Computed values

Formula	Theory	Smallest bond length between Al of the adsorbate and Zr of the surface [angstrom]	Minimum Al-Al bond length between adsorbate and surface [angstrom]	Smallest bond length between F of the adsorbate and Al of the surface [angstrom]	Al–Cl bond length in the adsorbate [angstrom]	Al–F bond length in the adsorbate [angstrom]
AlClF at Al-terminated ZrAl$_{3}$(110) (D0₂₃ phase)	rev-vdW-DF2	2.74	2.81	1.91	2.13	1.84